Formula  Symmetry  Case  Theory  Remark  Result
PtHg4  Im-3m  electrons  r2SCAN+SOC  The undoped crystal's own electrons and holes change the coefficient by 10 μV/K or more up to 10²¹ per cm³ at 300 K, up to 10²¹ at 600 K and up to 10²¹ at 900 K, and the second set's often at heavier doping and lower temperature too. Those values, of which some even have their sign reversed, hang on the overlap, and on giving electrons and holes the same relaxation time. HSE06 gives these bands no gap  S (600 K, doping 1e+18 cm⁻³) 32 uV/K; S (600 K, doping 1e+19 cm⁻³) 32 uV/K; S (600 K, doping 1e+20 cm⁻³) 33 uV/K; S (600 K, doping 1e+21 cm⁻³) 18 uV/K
spinel cadmium indium sulfide  -  p-type carriers  HSE06+SOC  -  S (600 K, doping 1e+18 cm⁻³) 788 uV/K; S (600 K, doping 1e+19 cm⁻³) 590 uV/K; S (600 K, doping 1e+20 cm⁻³) 391 uV/K; S (600 K, doping 1e+21 cm⁻³) 194 uV/K
SrAg2SiSe2S2  C2  holes  HSE06+SOC  -  S (600 K, doping 1e+18 cm⁻³) 466 uV/K; S (600 K, doping 1e+19 cm⁻³) 272 uV/K; S (600 K, doping 1e+20 cm⁻³) 107 uV/K
double half-Heusler InNi₂Ti₂Sb  -  p-type carriers  HSE06+SOC  -  S (600 K, doping 1e+18 cm⁻³) 124 uV/K; S (600 K, doping 1e+19 cm⁻³) 530 uV/K; S (600 K, doping 1e+20 cm⁻³) 354 uV/K; S (600 K, doping 1e+21 cm⁻³) 163 uV/K
GaLa₃O₆  Cmc2₁  conduction electrons  r2SCAN+SOC  -  S (600 K, doping 1e+18 cm⁻³) -536 uV/K; S (600 K, doping 1e+19 cm⁻³) -340 uV/K; S (600 K, doping 1e+20 cm⁻³) -159 uV/K; S (600 K, doping 1e+21 cm⁻³) -46 uV/K
Al₇YN₈  Cm  p-type carriers  HSE06+SOC  The holes are so heavy that they may hop rather than move in bands, which the calculation assumes  S (600 K, doping 1e+18 cm⁻³) 788 uV/K; S (600 K, doping 1e+19 cm⁻³) 590 uV/K; S (600 K, doping 1e+20 cm⁻³) 391 uV/K; S (600 K, doping 1e+21 cm⁻³) 194 uV/K
NaMgF3  Cmcm  electrons  r2SCAN+SOC  -  S (600 K, doping 1e+18 cm⁻³) -505 uV/K; S (600 K, doping 1e+19 cm⁻³) -309 uV/K; S (600 K, doping 1e+20 cm⁻³) -132 uV/K
IrCuSiS₄  Imma  conduction electrons  r2SCAN+SOC  -  S (600 K, doping 1e+18 cm⁻³) -515 uV/K; S (600 K, doping 1e+19 cm⁻³) -322 uV/K; S (600 K, doping 1e+20 cm⁻³) -166 uV/K; S (600 K, doping 1e+21 cm⁻³) -100 uV/K
Zr3Ni3Sb4  I-43d  holes  HSE06+SOC  -  S (600 K, doping 1e+18 cm⁻³) 179 uV/K; S (600 K, doping 1e+19 cm⁻³) 502 uV/K; S (600 K, doping 1e+20 cm⁻³) 320 uV/K; S (600 K, doping 1e+21 cm⁻³) 138 uV/K
HfOS  P213  electrons  HSE06+SOC  -  S (600 K, doping 1e+18 cm⁻³) -716 uV/K; S (600 K, doping 1e+19 cm⁻³) -517 uV/K; S (600 K, doping 1e+20 cm⁻³) -322 uV/K; S (600 K, doping 1e+21 cm⁻³) -139 uV/K
silver vanadium phosphorus oxide  C2/m  conduction electrons  r2SCAN+SOC  The electrons are so heavy that they may hop rather than move in bands, which the calculation assumes  S (600 K, doping 1e+18 cm⁻³) -796 uV/K; S (600 K, doping 1e+19 cm⁻³) -598 uV/K; S (600 K, doping 1e+20 cm⁻³) -399 uV/K; S (600 K, doping 1e+21 cm⁻³) -197 uV/K
Ba₄P₂O  Cmce  p-type carriers  HSE06+SOC  -  S (600 K, doping 1e+18 cm⁻³) 692 uV/K; S (600 K, doping 1e+19 cm⁻³) 494 uV/K; S (600 K, doping 1e+20 cm⁻³) 301 uV/K; S (600 K, doping 1e+21 cm⁻³) 129 uV/K
InYBa₂S₅  Cmc2₁  conduction electrons  r2SCAN+SOC  -  S (600 K, doping 1e+18 cm⁻³) -471 uV/K; S (600 K, doping 1e+19 cm⁻³) -278 uV/K; S (600 K, doping 1e+20 cm⁻³) -126 uV/K
Sm₂O₂Se  P3̄m1  p-type carriers  r2SCAN+SOC  -  S (600 K, doping 1e+18 cm⁻³) 586 uV/K; S (600 K, doping 1e+19 cm⁻³) 389 uV/K; S (600 K, doping 1e+20 cm⁻³) 203 uV/K; S (600 K, doping 1e+21 cm⁻³) 75 uV/K
β-zirconium nitride iodide  -  conduction electrons  r2SCAN+SOC  The undoped crystal's own electrons and holes change the coefficient by 10 μV/K or more up to 10¹⁸ per cm³ at 600 K and up to 10¹⁹ at 900 K, and the second set's often at heavier doping and lower temperature too. Those values hang on the gap, and on giving electrons and holes the same relaxation time. r2SCAN usually makes a gap too narrow. HSE06 gives these bands a gap of 1.07 eV  S (600 K, doping 1e+18 cm⁻³) -530 uV/K; S (600 K, doping 1e+19 cm⁻³) -441 uV/K; S (600 K, doping 1e+20 cm⁻³) -244 uV/K; S (600 K, doping 1e+21 cm⁻³) -63 uV/K
SrGeO₄H₂  I4̄2d  p-type carriers  r2SCAN+SOC  The holes are so heavy that they may hop rather than move in bands, which the calculation assumes  S (600 K, doping 1e+18 cm⁻³) 844 uV/K; S (600 K, doping 1e+19 cm⁻³) 646 uV/K; S (600 K, doping 1e+20 cm⁻³) 448 uV/K; S (600 K, doping 1e+21 cm⁻³) 249 uV/K
CdMgSeS  P3m1  conduction electrons  r2SCAN+SOC  -  S (600 K, doping 1e+18 cm⁻³) -370 uV/K; S (600 K, doping 1e+19 cm⁻³) -184 uV/K; S (600 K, doping 1e+20 cm⁻³) -58 uV/K
C₄H₁₀CuIN₂  C2/m  conduction electrons  HSE06+SOC  -  S (600 K, doping 1e+18 cm⁻³) -541 uV/K; S (600 K, doping 1e+19 cm⁻³) -345 uV/K; S (600 K, doping 1e+20 cm⁻³) -162 uV/K; S (600 K, doping 1e+21 cm⁻³) -57 uV/K
bismuth disulfide  P2₁  p-type carriers  HSE06+SOC  -  S (600 K, doping 1e+18 cm⁻³) 682 uV/K; S (600 K, doping 1e+19 cm⁻³) 484 uV/K; S (600 K, doping 1e+20 cm⁻³) 290 uV/K; S (600 K, doping 1e+21 cm⁻³) 113 uV/K
CuGaSeS  I212121  electrons  HSE06+SOC  -  S (600 K, doping 1e+18 cm⁻³) -350 uV/K; S (600 K, doping 1e+19 cm⁻³) -168 uV/K; S (600 K, doping 1e+20 cm⁻³) -53 uV/K
Au₂PtF₆  P2₁/c  conduction electrons  HSE06+SOC  -  S (600 K, doping 1e+18 cm⁻³) -731 uV/K; S (600 K, doping 1e+19 cm⁻³) -532 uV/K; S (600 K, doping 1e+20 cm⁻³) -335 uV/K; S (600 K, doping 1e+21 cm⁻³) -148 uV/K
BiLaO₄  C2/c  conduction electrons  r2SCAN+SOC  -  S (600 K, doping 1e+18 cm⁻³) -484 uV/K; S (600 K, doping 1e+19 cm⁻³) -289 uV/K; S (600 K, doping 1e+20 cm⁻³) -121 uV/K
ordered CdTe₀.₂₅Se₀.₇₅  R3m  conduction electrons  HSE06+SOC  -  S (600 K, doping 1e+18 cm⁻³) -303 uV/K; S (600 K, doping 1e+19 cm⁻³) -132 uV/K
SnZnP₁₄  Pnma  p-type carriers  r2SCAN+SOC  The undoped crystal's own electrons and holes change the coefficient by 10 μV/K or more up to 10¹⁸ per cm³ at 900 K, and the second set's often at heavier doping and lower temperature too. Those values hang on the gap, and on giving electrons and holes the same relaxation time. r2SCAN usually makes a gap too narrow. In the DFT code and without spin-orbit coupling, HSE06 gives these bands a gap of 1.88 eV  S (600 K, doping 1e+18 cm⁻³) 696 uV/K; S (600 K, doping 1e+19 cm⁻³) 498 uV/K; S (600 K, doping 1e+20 cm⁻³) 302 uV/K; S (600 K, doping 1e+21 cm⁻³) 118 uV/K
ordered Hg₀.₅Cd₀.₅S  R3m  p-type carriers  r2SCAN+SOC  The undoped crystal's own electrons and holes change the coefficient by 10 μV/K or more up to 10¹⁸ per cm³ at 600 K and up to 10¹⁹ at 900 K, and the second set's often at heavier doping and lower temperature too. Those values, of which some even have their sign reversed, hang on the gap, and on giving electrons and holes the same relaxation time. r2SCAN usually makes a gap too narrow. HSE06 gives these bands a gap of 1.11 eV  S (600 K, doping 1e+18 cm⁻³) 536 uV/K; S (600 K, doping 1e+19 cm⁻³) 467 uV/K; S (600 K, doping 1e+20 cm⁻³) 276 uV/K; S (600 K, doping 1e+21 cm⁻³) 110 uV/K
Y4C3  I-43d  holes  r2SCAN+SOC  The undoped crystal's own electrons and holes change the coefficient by 10 μV/K or more up to 10¹⁸ per cm³ at 900 K, and the second set's often at heavier doping and lower temperature too. Those values hang on the gap, and on giving electrons and holes the same relaxation time. r2SCAN usually makes a gap too narrow. HSE06 gives these bands a gap of 1.13 eV  S (600 K, doping 1e+18 cm⁻³) 532 uV/K; S (600 K, doping 1e+19 cm⁻³) 336 uV/K; S (600 K, doping 1e+20 cm⁻³) 157 uV/K; S (600 K, doping 1e+21 cm⁻³) 47 uV/K
Ba2LaBiO6  C2/m  electrons  r2SCAN+SOC  -  S (600 K, doping 1e+18 cm⁻³) -524 uV/K; S (600 K, doping 1e+19 cm⁻³) -331 uV/K; S (600 K, doping 1e+20 cm⁻³) -172 uV/K; S (600 K, doping 1e+21 cm⁻³) -70 uV/K
BiO(NO3)  Aem2  holes  r2SCAN+SOC  The holes are so heavy that they may hop rather than move in bands, which the calculation assumes  S (600 K, doping 1e+18 cm⁻³) 840 uV/K; S (600 K, doping 1e+19 cm⁻³) 642 uV/K; S (600 K, doping 1e+20 cm⁻³) 443 uV/K; S (600 K, doping 1e+21 cm⁻³) 244 uV/K
Rb2LaNb2O7Cl  P4/mmm  electrons  HSE06+SOC  -  S (600 K, doping 1e+18 cm⁻³) -554 uV/K; S (600 K, doping 1e+19 cm⁻³) -357 uV/K; S (600 K, doping 1e+20 cm⁻³) -169 uV/K; S (600 K, doping 1e+21 cm⁻³) -30 uV/K
sodium iodide  Fm3̄m  conduction electrons  HSE06+SOC  -  S (600 K, doping 1e+18 cm⁻³) -416 uV/K; S (600 K, doping 1e+19 cm⁻³) -224 uV/K; S (600 K, doping 1e+20 cm⁻³) -76 uV/K
Bi₃Sr₂  Pnna  p-type carriers  HSE06+SOC  -  S (600 K, doping 1e+18 cm⁻³) -11 uV/K; S (600 K, doping 1e+19 cm⁻³) -11 uV/K; S (600 K, doping 1e+20 cm⁻³) -11 uV/K; S (600 K, doping 1e+21 cm⁻³) -9 uV/K
BiMg2GaO6  R3  holes  r2SCAN+SOC  -  S (600 K, doping 1e+18 cm⁻³) 846 uV/K; S (600 K, doping 1e+19 cm⁻³) 648 uV/K; S (600 K, doping 1e+20 cm⁻³) 450 uV/K; S (600 K, doping 1e+21 cm⁻³) 256 uV/K